r2SCAN+D3(BJ)-ATM gives a neutral S vacancy (site 2 of 3) in Hf2S3Se in P21/m (24-atom cell) (remark: doubtful: the moment doesn't fit the electron count, so bands are partly filled on this k-mesh) a net spin moment of the cell of 1.754 μB and a largest spin moment on one atom of 0.201 μB.

optPBE-vdW gives vanadium incorporated on the manganese sublattice in CoMnO3 in R-3 (1 in every 8 substituted) a net spin moment of the cell of 2 μB and a largest spin moment on one atom of 2.573 μB.